DFT results

orthorhombic CdAsP [I212121]; DFT-HSE06 (remark: doubtful: it includes the strain energy of another functional's geometry); formation energy: -0.13 eV per atom
YPt7 [Fm-3m]; PET-OMAD-S (machine-learned potential); formation energy: -0.49 eV per atom
tetragonal FeNi4Zn2Sn [P4/mmm]; DFT-HSE06 (remark: not the ground state; doubtful: it includes the strain energy of another functional's geometry); formation energy: -0.21 eV per atom
hexagonal Sc2SnO [P63/mmc]; DFT (LDA); formation energy: -2.12 eV per atom
monoclinic zirconia; DFT (LDA) (remark: doubtful: it includes the strain energy of another functional's geometry); formation energy: -3.85 eV per atom [lab value: formation enthalpy -258.5 kcal/mol, or -3.737 eV/atom (monoclinic, 298 K)]
trigonal Ga3Sb4BN8 [P3m1]; PET-OMat-S (machine-learned potential); formation energy: 0.24 eV per atom
monoclinic NbPtAg3Pd [C2/m]; DFT-HSE06 (remark: doubtful: it includes the strain energy of another functional's geometry); formation energy: -0.08 eV per atom
RhCo4Ga5 [P4/mmm]; BEEF-vdW (remark: doubtful: it includes the strain energy of another functional's geometry); formation energy: -0.31 eV per atom
Y6UO12 [R-3]; DFT-r2SCAN; formation energy: -3.91 eV per atom
rhombohedral MgCuSSe [R3m]; DFT-PBEsol; formation energy: -0.64 eV per atom
tetradymite (Bi2STe2) [R-3m]; r2SCAN+rVV10; formation energy: -0.35 eV per atom
orthorhombic Zr2Co4MgZn [Amm2]; DFT-HSE06; formation energy: 0.03 eV per atom